Computed values

Compound & Space group & Case & Method & Remark & Calculated gap between filled and empty levels [eV] \\
\hline
In5Ga2P7 & R3m & Ge substituting for Ga (site 2 of 2), 1 in 6 & r2SCAN+D3(BJ) & doubtful: the moment doesn't fit the electron count, so bands are partly filled on this k-mesh & 0.000 \\